First-principles data

Formula  Symmetry  Case  Theory  Result
BaYZn2Ge2  P-3m1  -  AM05  density of states within about 0.2 eV of the Fermi level 0.621 states/eV per atom
HfSi₂ (hafnium disilicide)  No. 180  constrained to the VSi₂ lattice  r2SCAN+rVV10  density of states within about 0.2 eV of the Fermi level 0.294 states/eV per atom
Ba2Au2SnSbGe4  Amm2  -  mTASK  density of states within about 0.2 eV of the Fermi level 0.246 states/eV per atom
WRh₃  No. 221  -  r²SCAN  density of states within about 0.2 eV of the Fermi level 0.669 states/eV per atom; mean Fermi velocity 4.139 10⁵ m/s; Drude plasma energy (mean over directions) 5.403 eV; resistivity times mean free path, ρλ (mean over directions) 8.661 10⁻¹⁶ Ω m²